amorphous SiO2 with 4.1 OH per nm², band of the Si-O stretch of OH bonded to Si (mixed with the motion of the slab's own bonds; the lower in wavenumber of 2 such; 2 modes per cell) at the reacting site after the step O-H* + O-HfBr3* → (O)2HfBr2* + HBr (earlier: HfBr4 binds at O-H and loses Br as HBr), 1.5 nm² cell by r2SCAN+rVV10 (remark: one small patch, and a learned potential made the glass; the product may have lower forms) -> bond length averaged over the stretching bonds 1.618 Å, Cartesian harmonic force constant k coupling the two atoms along their bond 28.6 eV/Å², weight of the assigned motion in the band 69 %